According to HSE06-D3(BJ) on r2SCAN+rVV10 geometries, a MoSSe homobilayer stacked AbA AbA, atomic sequence S-Mo-Se-Se-Mo-S from the bottom (biaxial strain of -2%, stacking sequence read from the bottom up, capital letters denote anions) (remark: not checked against measurements; sensitive to the layer spacing, which this method didn't relax) has an energy difference ΔE with respect to the AbA BcB stacking order of 115.73 meV per unit cell.